crystal, case, method, remark, segregation energy from a substitutional site in bulk Au (negative if bound) [eV]
Tl at the Σ9 (221)[1-10] symmetric tilt grain boundary in fcc Au, "substituting for Au 4.0 Å from the boundary plane, one solute atom per 0.77 nm²", r2SCAN, this method missed its lab check, -0.16